compound	space group	case	method	remark	average electron effective mass [m₀]	experiment
CaAl2S4	I422	uniaxially strained by +1.6% along [100], zero transverse strain	DFT-LDA	-	0.49	-
SrCaBeP2	Cmc21	-	r2SCAN meta-GGA	-	0.40	-
NaBrF	I4/mmm	on the lattice of NaClF	SCAN	-	0.76	-
AgCN	P6mm	-	PBEsol+D3(BJ)	doubtful: it relaxed to a cell whose proportions differ from the given one's by over 8%	0.27	-
SrHfTeO6	P312	-	DFT-LDA	-	0.51	-
Ca4Bi4O8IBr3	Cm	-1.5% biaxial strain in the (010) plane, other dimensions held	DFT (PBEsol)	-	0.62	-
In3Al2P3Sb2	Imm2	[100] axis strained uniaxially by -0.5%	DFT (PBEsol)	-	0.07	-
Rb2NaTa3O9	P-3m1	-	DFT (PBEsol)	-	0.39	-
InN	P42/mnm	-	HSE06 hybrid DFT	-	0.08	InN (phase not stated): electron mass = 0.07 m_e (Γ conduction band minimum)
NaLuTe2	P63/mmc	-	DFT (PBEsol)	-	0.42	-
PbZn5S5Se	P3m1	-	DFT (PBEsol)	-	0.97	-
HfTi3Si2C6	P3m1	[11-20] axis strained uniaxially by +2.4%	DFT (PBEsol)	doubtful	0.66	-